Formula	Space group	Case	Method	Remark	Result
amorphous HfO$_{2}$ sandwiched between Ti$_{3}$AlC(001) electrodes	-	C atom (bonded to 5 Ti at 2.04 to 2.10 Å; 2.1 Å from the defect's centre; 1.9 Å into the electrode from the electrode's outer plane) at a Ti vacancy (in the electrode's outer plane) in a stack	PBEsol ΔSCF on r2SCAN geometries	atoms' shifts narrowly missed their lab check; one small model of the interface; the stack's own moments are left out	C 1s BE (vs. E$_{F}$, calibrated to one measured line) 282.10 eV; C 1s core-level shift (CLS) referenced to the mean binding energy within the electrode in the absence of the defect -0.35 eV; ΔE$_{init}$(C 1s) relative to the mean binding energy inside the electrode of the defect-free cell -0.21 eV; total minus initial-state C 1s core-level shift, both measured from the mean line inside the electrode in the defect-free model -0.14 eV
h-BN	#194	carbon at the boron position ($\mathrm{C_{B}}$), total magnetic moment 1 μB for q = 0 and 0 μB for q = -1	HISS	this method missed its lab check	acceptor level (0/-1) above E$_{v}$ 6.01 eV; acceptor level (0/-1) below E$_{c}$ 0.25 eV
extra germanium atom in an interstitial position near the boundary between HfO$_{2}$/SiO$_{2}$ and the (001) face of Si$_{0.75}$Ge$_{0.25}$ strained to match silicon	-	7.0 Å into the Si0.75Ge0.25 from interface 4, the lower (001) face of Si0.75Ge0.25 against SiO2, bonded to 2 Ge + 4 Si at charge +2, bonded to 3 Si at charge -2	DFT-HSE06	one site in one model; a metastable level; this method missed its lab check	thermodynamic charge-state transition energy (+2/+1) from the valence band top of Si$_{0.75}$Ge$_{0.25}$ 0.57 eV; CTL (+2/+1) depth below the Si$_{0.75}$Ge$_{0.25}$ CBM 0.35 eV; +2/+1 CTL referenced to the VBM of amorphous HfO$_{2}$ 4.04 eV; E$_{CBM}$(a-HfO$_{2}$) − ε(+2/+1) 1.51 eV; +2/+1 CTL referenced to the VBM of amorphous SiO$_{2}$ 4.61 eV; E$_{CBM}$(a-SiO$_{2}$) − ε(+2/+1) 2.86 eV
hydroxylated (101) face of α-cristobalite SiO$_{2}$ with 4.9 OH nm⁻² present as single silanols	-	band of the bend of OH bonded to Si (mixed with the Si-O stretch of OH bonded to Si; motion of the slab's own bonds; the higher in wavenumber of 2 such; one mode per cell) at the reacting site before the step O-SiMe3* + AlMe2(OiPr) → O-AlMe(OiPr)* + SiMe4 (earlier: SiMe3(NMe2) binds at O-H and loses NMe2 as HNMe2), in-plane cell area of 1.6 nm²	r2SCAN+rVV10	such values missed their lab check in r2SCAN+rVV10	harmonic vibrational frequency 981 cm⁻¹
HF$_{2}$⁻-induced Si-O bond cleavage of the Si(CH$_{2}$CH$_{2}$CF$_{3}$)(OH)$_{2}$-OSiH$_{3}$ cluster (low-k film or silane monolayer model) in aqueous solution	-	associative pathway, 3 additional explicit waters, etchant concentration 1 mol/L	ωB97M-V/SMD//B3LYP-D4	this method missed its lab check	electronic part (gas phase) of the Gibbs activation barrier at 25 °C -103.8 kJ/mol; contribution of implicit solvation to the free energy of activation at 25 °C 84.0 kJ/mol; ΔZPE‡ at 25 °C 14.3 kJ/mol; ΔH$_{therm}$ contribution to ΔG‡(25 °C) -0.6 kJ/mol; entropic contribution (−TΔS‡) to the Gibbs free energy of activation at 25 °C 58.2 kJ/mol
diamond (C)	-	germanium–carbon defect pair ($\mathrm{Ge_{C}}$–$\mathrm{C_{i}}$), charge +1, C1 but nearly Cs symmetry, local vibrational mode: the highest of 3 found about its light atoms, mainly a stretch of C-C	DFT-r2SCAN	-	harmonic frequency 1880 cm⁻¹; harmonic vibrational wavenumber after ¹²C → ¹³C isotopic substitution of the defect's C 1843 cm⁻¹; harmonic frequency with one ¹²C atom 1.30 Å from the defect's C replaced by ¹³C 1850 cm⁻¹
zinc-blende ZnS(110), with one H2S for each top Zn, a third of them split into SH and H	-	band of the wag of SH2 bonded to Zn (mixed with the rock of SH2 bonded to Zn; the higher in wavenumber of 2 such; one mode per cell) at the reacting site after the step S-H* + SiMe3(NMe2) → S-SiMe3* + HNMe2, 1.2 nm² cell	DFT-PBEsol	not checked against measurements; the product may have lower forms; rough, from few k-points	IR intensity per cell summed over both in-plane directions 13 km/mol
solution-phase oxidation by HO$_{2}$⁻ of the Ge–Si linkage in Ge(SiH$_{3}$)(OH)F–SiH$_{3}$ (a cluster mimicking SiGe, with water as solvent)	-	3 more waters included explicitly, 1 mol dm⁻³ etchant, oxidation proceeds stepwise	ωB97M-V/SMD//B3LYP-D4	this method missed its lab check; ωB97M-V's barriers for Ge and SiGe are far above those from measured etch rates	free energy of activation ΔG$_{act}$ (25 °C, max. rise from reactants or any prior minimum, even off-path) 54.2 kJ/mol; log10 k (Eyring, per bond, k in s⁻¹, 25 °C, 1 M etchant) 3.3
amorphous InGaZnO$_{4}$ quenched at 3 K/ps	-	O atom (bonded to 1 In and 3 Zn at 1.91 to 2.17 Å), defect-free, melt-quenched sample 6	HSE06 on r2SCAN geometries	such values missed their lab check; a learned potential made the glass	oxygen-17 quadrupolar coupling C_Q 1.73 MHz
ferroelectric orthorhombic HfO$_{2}$	-	aluminum–titanium defect pair ($\mathrm{Al_{Hf}}$–$\mathrm{Ti_{Hf}}$), charge 0, spin 1/2, about C1 symmetry, nucleus: Al with 6 O at 1.88 to 2.03 Å, part of the defect, 1.88 Å from the atom with the most spin	DFT-HSE06	a lower, rearranged state exists; the electron may be partly the host's own; the isotropic part lacks core polarization	isotropic component of the aluminum-27 hyperfine interaction -31.1 MHz; axial part b of the aluminum-27 hyperfine interaction (A∥ = A$_{iso}$ + 2b) 1.19 MHz
hafnium zirconium oxide HfZrO$_{4}$	#2	rhodium at the hafnium position ($\mathrm{Rh_{Hf}}$), alloy with an ordered atomic arrangement	r2SCAN with HSE06 band edges	such peaks were too low in GaN	E$_{em}$ (radiative e⁻ capture, initial charge 0) 2.66 eV
anatase TiO$_{2}$ (I41/amd) doped with Ta on 1.56% of the Ti sites (4.6×10²⁰ cm⁻³)	-	periodically doped with neutral impurities, r2SCAN cell parameters from before doping, excluding SOC	TASK on r2SCAN geometries	not checked against measurements	ΔE$_{V}$ on doping (host-core aligned) -0.027 eV; Bloch spectral weight of the VB edge 100 %; fraction of the valence band edge state on tantalum 0.0 %; ΔE$_{C}$ on doping (host-core aligned) 0.016 eV; unfolded spectral weight of the conduction band minimum 100 %; Ta share of the CB edge 0.6 %
clean (10-10)-oriented GaN surface	-	O atom (bonded to O, and to N of the surface) of intact adsorbed O2, coverage = 1.01/nm2	HSE06 ΔSCF on r2SCAN+rVV10 geometries	its lab check passed, but had no case like this; less sure, as electrons probably drifted into a level that the hole pulls down	O 1s binding energy (referenced to the vacuum level of the adsorbate-free surface, calibrated to one measured line) 537.94 eV
gaseous GeH(OH)3	-	-	ωB97X-D3(BJ)	-	dipole moment μ 1.49 D
amorphous mixed oxide of indium, gallium and zinc in the atomic proportions 1:1:2	-	Zn atom (bonded to 4 O; 3.87 Å from the defect) at interstitial H (charge +1; as a hydroxyl; nearest metals In at 2.7 Å, In at 2.8 Å, Zn at 2.9 Å, Zn at 2.9 Å and Ga at 3.1 Å)	DFT-r2SCAN	not checked against measurements; a learned potential made the glass; without the cell's charged background, about 0.2 eV higher per unit of positive charge; with the core hole its sign may differ	Zn 1s XPS binding energy shift (initial-state approximation) referenced to the mean of all Zn sites in the defect-free film 0.08 eV; initial-state Zn 1s core-level binding energy shift relative to the same atom in the defect-free structure -0.02 eV
rutile GeO2	P42/mnm	Au on Ge's site	DD-RSH-CAM	this charge state isn't settled	distance between Au and its nearest neighbor O in the -2 charge state 2.09 angstrom; distance of the Au atom from the lattice site, charge -2 0.00 angstrom
alpha-Al2O3	R-3c	Mn on Al's site, charge +1, spin 3/2, about C3 symmetry, nucleus: Al with 6 O at 1.85 to 1.97 Å, 3.49 Å from the atom with the most spin, mean of 3 alike	DFT-HSE06	-	atomic spin population (Voronoi partitioning) 0.001 electrons
Ga-Zn-O in the amorphous phase (Ga:Zn at. ratio 2:1)	-	Ga atom (bonded to 4 O; 2.45 Å from the defect) at an O vacancy (charge +2; the missing O was bonded to 2 Ga and 2 Zn; nearest metals Ga at 2.2 Å, Zn at 2.4 Å, Ga at 2.4 Å, Zn at 2.7 Å and Zn at 2.8 Å)	DFT-r2SCAN	such values missed their lab check; a learned potential made the glass; the sign means little, as η is near 1	⁷¹Ga C_Q -35.7 MHz; quadrupole asymmetry parameter η 0.91
amorphous SiO2 on amorphous InGaZnO4	-	Ga atom (bonded to 4 O at 1.81 to 1.90 Å; 4.0 Å from the defect's centre; 3.0 Å into the amorphous InGaZnO4 from the interface) at an O vacancy with added H (charge +3; 3.0 Å into the amorphous InGaZnO4 from the interface) in a stack	r2SCAN ΔSCF on HSE06 geometries	atoms' shifts narrowly missed their lab check; one small model of the interface; includes a wider rearrangement of the stack; an unsure alignment; atoms move off their sites; the passivant doesn't stay bonded at the defect	Ga 2p core-level shift relative to the same atom in the defect-free structure 0.02 eV
amorphous Si$_{3}$N$_{4}$ with 4.3 NH$_{2}$/nm² and 4.3 NH/nm²	-	band of the wag of NH2 bonded to Si (the higher in wavenumber of 2 such; one mode per cell) at the reacting site after the step N-H* + SiMe3(NMe2) → N-SiMe3* + HNMe2, in-plane cell area of 1.2 nm²	r2SCAN+rVV10	such values missed their lab check in r2SCAN+rVV10; one small patch, and a learned potential made the glass; the product may have lower forms	harmonic vibrational frequency 735 cm⁻¹
C-type Y$_{2}$O$_{3}$	-	calcium–zirconium defect pair ($\mathrm{Ca_{Y}}$–$\mathrm{Zr_{Y}}$), lowest-energy structure taken separately for each charge	DFT-HSE06	not checked against measurements	relaxation volume of the defect with charge -1, electron chemical potential at the VBM -2.4 Å³; relaxation volume ΔV$_{rel}$ of the -1 charge state, Fermi energy at the conduction band edge -7.1 Å³
Al$_{2}$O$_{3}$-covered Si(001)	-	O atom (bonded to 3 Al at 1.79 to 1.93 Å; 2.5 Å from the defect's centre; 4.6 Å into the amorphous Al2O3 from the interface) at an O vacancy (charge 0; 4.3 Å into the amorphous Al2O3 from the interface) in a stack	PBEsol ΔSCF on HSE06 geometries	atoms' shifts narrowly missed their lab check; one small model of the interface	O 1s core-level shift relative to the same atom in the defect-free structure 0.07 eV; initial-state contribution to the O 1s core-level shift relative to the same atom without the defect 0.30 eV; final-state component of the O 1s CLS vs. the same atom in the defect-free cell -0.23 eV
CO adsorbate on the CoAl(110) slab with mixed Al–Co termination and a pre-existing adlayer of 6.6 Al(CH$_{3}$) units per nm²	-	in-plane cell area 0.91 nm²	rev-vdW-DF2	this method missed its lab check on clean surfaces	adsorption energy (negative values indicate binding) -1.74 eV; E$_{ads}$ − E$_{ads}$(clean surface), positive if weaker 0.56 eV
monoclinic ZrO$_{2}$	-	fluorine–gallium defect pair ($\mathrm{F_{O}}$–$\mathrm{Ga_{Zr}}$), charge +1, spin 1/2, on the O site with 3 Zr at a mean 2.09 Å, about C1 symmetry, nucleus: O with 1 Ga at 2.12 Å and 2 Zr at 2.30 to 2.33 Å, with the most spin	DFT-HSE06	a lower, rearranged state exists	¹⁷O Fermi contact term -49.1 MHz; ¹⁷O dipolar hyperfine coupling T (A∥ = a$_{iso}$ + 2T) -130 MHz; ¹⁷O quadrupole coupling constant -14.6 MHz; η 0.31; atomic spin population (Voronoi partitioning) 0.898 electrons; integrated s spin density inside the atomic PAW sphere 0.013 electrons
hydroxylated (001) face of anatase-phase TiO$_{2}$ bearing 4.7 terminal OH groups per square nanometer	-	Zr atom (in C11H24N3Zr; bonded to 3 N and 5 C, and to O of the surface) of reacted ZrCp(NMe2)3 (turned into C11H24N3Zr (with H from the slab, on O)), coverage = 0.78/nm2	HSE06 ΔSCF on r2SCAN+rVV10 geometries	not checked against measurements; the real surface's full reconstruction is left out; other products may be lower; less sure for a transition metal in a compound	Zr 3d5/2 core-level shift (CLS) vs. gas-phase CpZr(NMe2)3 Zr bonded to 3 N and 5 C 0.47 eV
aluminum nitride AlN	-	yttrium–vacancy defect pair ($\mathrm{Y_{Al}}$–$\mathrm{V_{N}}$), charge +2, spin 1/2, about Cs symmetry, nucleus: N with 4 Al at 1.82 to 1.91 Å, 1.82 Å from the atom with the most spin, mean of 2 alike	DD-PBE0 on HSE06 geometries	the sign means little, as η is near 1	¹⁴N NQCC -0.19 MHz
rutile SnO$_{2}$	#136	silver at the tin position ($\mathrm{Ag_{Sn}}$), charge 0, spin 1/2, about C2h symmetry, nucleus: Ag with 6 O at 2.02 to 2.17 Å, part of the defect and with the most spin	PBEsol on HSE06 geometries	-	atomic spin population (Voronoi partitioning) 0.322 electrons
N on Si's site with added H near the interface of SiO2 on Si(001) (model 3)	-	7.3 Å into the Si from interface 1	DFT-r2SCAN	one site in one model; the passivant doesn't stay bonded at the defect; this method missed its lab check	Si-H bond length, charge state 0 1.474 angstrom; harmonic Si–H stretching wavenumber in charge state 0 2242 cm⁻¹; anharmonic Si-H stretch LVM frequency, charge state 0 2141 cm⁻¹; harmonic ω(Si-D) at charge state 0 1613 cm⁻¹; Si-D local vibrational mode (LVM) frequency with anharmonic correction, charge state 0 1562 cm⁻¹
unfunctionalized RuAl(110)	-	ordered monolayer of the carboxylic acid C12H22O2 (R-COOH → RCOO* + ½ H2, R = undec-10-enyl)	rev-vdW-DF2	not checked against measurements; r2SCAN+rVV10's magnetism here may be an artefact; a small difference, which magnifies errors	ΔE$_{rxn}$ per additional molecule for a coverage change from 3.19 to 3.99 nm⁻² (exothermic if negative) -2.6 eV; ΔE$_{rxn}$ per additional molecule for a coverage change from 3.99 to 5.32 nm⁻² (exothermic if negative) -2.3 eV
fluorinated ZnO(10-10) surface of wurtzite, 11.9 F per nm²	-	C atom (in C2H6Ga; bonded to 3 H and Ga; one of 2 alike) of reacted GaMe3 (split into C2H6Ga (on F and O) and CH3 (on Zn)), coverage = 0.75/nm2	r2SCAN ΔSCF on r2SCAN+rVV10 geometries	not checked against measurements; the surface is metastable, as it has a lower form; other products may be lower	C 1s core-level shift relative to C bonded to 3 H and Ga in gas-phase GaMe3 0.22 eV; initial-state contribution to the C 1s core-level shift relative to C bonded to 3 H and Ga in gaseous GaMe3 1.26 eV; final-state (screening) contribution to the C 1s core-level shift relative to C bonded to 3 H and Ga in gaseous GaMe3 -1.04 eV
Au	-	zirconium at a substitutional site ($\mathrm{Zr_{Au}}$)	DFT-r2SCAN	the same calculation in PBEsol missed its lab check	V$_{rel}$ 3.6 Å³; strain derivative of the formation energy under tensile biaxial strain in the (111) plane -19 meV/%; strain coefficient of the formation energy for uniaxial stress along [100], tension positive -2 meV/%
Al substituting for Cu at the coincidence interface of Al-terminated θ-CuAl2(001) with N-terminated WC-type TaN(0001)	-	TaN strained 0.1% and -3.7% to fit a 3:15 surface-cell match at 15°, antisite density one per 1.08 nm²	RPBE	not checked against measurements; an idealized interface, with no sites tried inside the TaN	E$_{seg}$ at the most stable segregation site, relative to a substitutional site in bulk CuAl$_{2}$ (negative if bound) -0.59 eV